Computed values

With transition-state theory on optB88-vdW//r²SCAN+rVV10, we obtain for MoCl5 adsorbed on a full inhibitor layer of bis(dimethylamino)dimethylsilane (bound by SiMe2(NMe2)2 → SiC4H12N* + C2H6N*; 1.3 per nm²), less one molecule per cell, on bare C54 TiSi2(001) surface (supercell area of 1.57 nm²) (remark: not checked against measurements; its electronic state is in doubt; the slab has a lower form; with estimated vibrations) an Arrhenius activation energy of molecular desorption at 400 °C of 7.31 eV, a 250 °C rate constant for desorption as the intact molecule, as log10(k/s⁻¹) of -51.1, a 400 °C rate constant for desorption as the intact molecule, as log10(k/s⁻¹) of -35.4 and a 550 °C rate constant for desorption as the intact molecule, as log10(k/s⁻¹) of -25.4.